Computed values

compound  symmetry  system  method  remark  result  measured
ordered La4Si0.5Ge2.5  I-4  neutral H interstitial defect, 28-atom supercell  LDA  doubtful: the average over energy may be far from the value at the Fermi level itself, and can even change the other way  density of states within about 0.4 eV of the Fermi level 0.637 states/eV per atom  -
LaPdZn2Si  Imm2  -  optB88-vdW  -  density of states within about 0.4 eV of the Fermi level 0.525 states/eV per atom  -
HfZr2N3  P-6m2  neutral vacant Zr site (site 2 of 3), 48-atom supercell  r2SCAN  -  density of states within about 0.4 eV of the Fermi level 0.247 states/eV per atom  -
CaPdAu  C2/m  -  PBEsol  -  density of states within about 0.4 eV of the Fermi level 0.360 states/eV per atom  -
Ti3CoS6  R-3  neutral vacant S site, 30-atom supercell  r²SCAN+rVV10  -  density of states within about 0.4 eV of the Fermi level 0.575 states/eV per atom  -
delta-MoN  P63mc  La substitutional on Mo (site 1 of 2), 1-in-16 replacement  r²SCAN+SOC  -  density of states within about 0.4 eV of the Fermi level 0.412 states/eV per atom  -
PdIn  Pm-3m  -  LDA  -  density of states within about 0.4 eV of the Fermi level 0.356 states/eV per atom  -
CaCuO2  Cmmm  neutral Ca vacancy, 32-atom cell  r2SCAN  -  density of states within about 0.4 eV of the Fermi level 0.543 states/eV per atom  -
corundum-type V2O3  -  -  TM  -  density of states within about 0.4 eV of the Fermi level 0.585 states/eV per atom; spin polarisation near the Fermi level 75.28 %; largest spin moment on one atom 1.857 μB  ordered moment 1.2 μB (for V)
Mg7Au2In  I4/mmm  neutral Mg vacancy (2-fold site), 50-atom cell  GAM  doubtful: a label or description may not fit the structure that was computed  density of states within about 0.4 eV of the Fermi level 0.374 states/eV per atom  -
CuGaSn2O6  R3  -  LDA  -  density of states within about 0.4 eV of the Fermi level 0.669 states/eV per atom  -
Mg2ScZn  F-43m  -  HSE12s  -  density of states within about 0.4 eV of the Fermi level 0.359 states/eV per atom  -
ordered Ba0.5Ca0.5ZnSn  P-3m1  -  HSE06  -  density of states within about 0.4 eV of the Fermi level 0.139 states/eV per atom  -
Ca2La2Ir  P2/m  -  r2SCAN  -  density of states within about 0.4 eV of the Fermi level 0.882 states/eV per atom  -
YRh2Zn3  P6/mmm  Li substitutional on Zn, 1-in-18 replacement  PBEsol  -  density of states within about 0.4 eV of the Fermi level 0.654 states/eV per atom  -
CuMnZrS4  Imma  neutral Mn-on-Zr antisite, 28-atom supercell  HSE06  -  density of states within about 0.4 eV of the Fermi level 0.232 states/eV per atom; spin polarisation near the Fermi level 98.58 %; net spin moment of the cell 19 μB; largest spin moment on one atom 4.154 μB  -